{"formula": "Cu", "sg": "Fm-3m", "case": "Mg-C pair (Mg on Cu's site and interstitial C), 108-site supercell, 2.12 Å apart, sharing 4 host neighbours, C beside 5 Cu", "xc": "RPBE on rescaled r²SCAN geometries", "remark": "not checked against measurements; may not be converged with the k-mesh", "pair binding energy (positive when binding is favorable) [eV]": -0.023}